Computed values

Crystal; Space group; System; Method; Remark; Result
Rh2CuV; Fm-3m; in the unit cell of Rh2CuPb; PBEsol+SOC; doubtful: the average over energy may be far from the value at the Fermi level itself, and can even change the other way; mean density of states in a window of roughly ±0.2 eV centred on EF 0.647 states/eV per atom
V3MoSe2Te6; P3m1; in the unit cell of W3MoSe2Te6; rVV10; -; "mean density of states in a window of roughly ±0.4 eV centred on EF 0.566 states/eV per atom; spin polarization near the Fermi level -2.08 %; maximum site-projected spin moment 1.073 μ_B"
Ca2ZnC3N6; C2/m; at p = 16 GPa; HSE06 hybrid DFT; -; "cell length a 5.696 Å; length of lattice vector b 10.01 Å; unit-cell edge length c 4.790 Å; crystallographic density Dx 3.317 g/cm^3; mean nearest-neighbor separation 1.466 Å; average distance from the Ca site to its 6 nearest neighbors 2.320 Å"
Sn3PtS7Te; R3m; -; Hartree-Fock; -; computed band gap Eg 6.81 eV